DFT results

Task: estimate the RPBE//r²SCAN+rVV10 result for a neutral O atom on As's site in clean GaAs(111)B(2×2) slab (surface cell area 1.66 nm²) (remark: r2SCAN+rVV10 missed its lab check; includes a rearrangement of the surface; the dopant has lost some of that site's bonds).
Answer: segregation energy to the adatom position, referenced to the fifth layer (negative if favorable) 0.58 eV and ΔE(5 → 1, adatom-bearing site) for segregation between atomic layers (negative if favourable) -0.32 eV